ordered Ga0.5Al0.5Sb [#115], tungsten-for-gallium substitution, ordered phase of the alloy
functional: r2SCAN+rVV10
remark: this charge state isn't settled
distance between W and its nearest neighbor Sb in the 0 charge state: 2.64 Å
off-center displacement of W (charge state 0): 0.01 Å